First-principles data

At the r2SCAN level, neutral interstitial Ca (Ca_i) in Ca6MgGa (I4/mmm) (32-site supercell) (remark: doubtful: a label or description may not fit the structure that was computed) shows a maximum displacement of a host atom from its unrelaxed position of 2.931 Å.
At the r2SCAN level, neutral interstitial O (O_i) in ScPd (Pm-3m) (32-site supercell) shows a maximum displacement of a host atom from its unrelaxed position of 0.539 Å.
According to r2SCAN, neutral interstitial O (O_i) in Ta2CoAl3 (P63/mmc) (36-site supercell) has a maximum displacement of a host atom from its unrelaxed position of 0.317 Å.
At the r2SCAN level, a neutral Sb monovacancy (VSb) in Ba3Sb2P (P-62m) (36-site supercell) shows a maximum displacement of a host atom from its unrelaxed position of 0.833 Å.